| formula | space group | theory | calculated band gap E_g [eV] | measured |
|---|---|---|---|---|
| TaNaO3 | Cmmm | N12-SX | 4.02 | TaNaO3 (perovskite): band gap = 4.0 eV (undoped photocatalyst) |